BaRhSi(001) surface (#129) by r2SCAN+rVV10 => surface formation energy 0.32 J/m²
CaSn₃(211) surface (#221) by GGA-PBE => surface formation energy 0.51 J/m²
BN (P63/mmc), (0001) surface by r2SCAN+D4 => surface formation energy 0.13 J/m²
PaHfTc₂(100) surface (#225) by r2SCAN+rVV10 => surface formation energy 2.13 J/m²
ThSi2N2 (P-3m1), (11-22) surface by r²SCAN => surface formation energy 1.40 J/m²
BaNi₂Ga₃(010) surface (#63), no spin by r²SCAN => surface formation energy 0.93 J/m²
Ba₂ZnBiN(111) surface (#11) by r2SCAN+rVV10 => surface formation energy 0.59 J/m²
Ba₂Ru(331) surface (#225) by GGA-PBE (remark: perhaps lowered by a distortion) => surface formation energy 0.31 J/m²
lithium barium orthophosphate(101̄2) surface (#173) by r²SCAN => surface formation energy 0.80 J/m²
YPd(010) surface (#63) by r²SCAN => surface formation energy 1.04 J/m²
Li₂BaGe(111) surface (#59) by GGA-PBE => surface formation energy 0.52 J/m²
nickel disilicide(331) surface (#225), no spin by GGA-PBE => surface formation energy 1.12 J/m²
Ba₂AuO₂Br(011) surface (#71) by r2SCAN+rVV10 => surface formation energy 0.47 J/m²
Hf₅Pt₁₉(101̄0) surface (#189) by r²SCAN => surface formation energy 2.13 J/m²
Ce₄H(NH₂)₃N₄(100) surface (#8) by r2SCAN+rVV10 => surface formation energy 0.31 J/m²
BaRh₂(111) surface (#227) by r²SCAN => surface formation energy 0.80 J/m²